* W_Hf substitutional defect near the interface of amorphous HfO2 on 1L WS2, 5.7 Å from interface 1 in a-HfO2, coordinated by 6 O: TASK (remark: one site in one model; the same calculation in HSE06 missed its lab check) CTL (+2/+1) referenced to the VBM of single-layer WS2 1.74 eV